compound, symmetry, system, functional, result, experiment
InGaO3, No. 148, -, DFT (PBEsol), unit cell dimension a 5.242 Å; c-axis length 14.12 Å; mass density 6.898 g cm⁻³; mean NN distance 1.988 Å; minimum distance from O to its nearest neighbors 1.958 Å; longest O–neighbour distance in the first coordination sphere 2.277 Å, -
ordered NiSi0.25Ge0.75, No. 31, +1% uniaxial strain along [001], DFT (LDA), unit cell dimension a 3.348 Å; b-axis length 10.47 Å; c-axis length 5.693 Å; mass density 7.996 g cm⁻³; mean NN distance 2.287 Å; minimum distance from Ni to its nearest neighbors 2.242 Å, -
Al2B3N2P3, No. 8, -1.5% uniaxial strain along [010], DFT (LDA), unit cell dimension a 19.33 Å; b-axis length 2.959 Å; c-axis length 4.113 Å; mass density 2.986 g cm⁻³; mean NN distance 1.761 Å; minimum distance from N to its nearest neighbors 1.490 Å, -
palladium monosilicide (PdSi), No. 198, -, DFT (PBE), unit cell dimension a 4.887 Å; mass density 7.656 g cm⁻³; mean NN distance 2.584 Å; shortest Pd–X distance (X any atom) 2.584 Å, "PdSi (MnP type, Pnma): density = 7.693 g/cm³ (X-ray density)"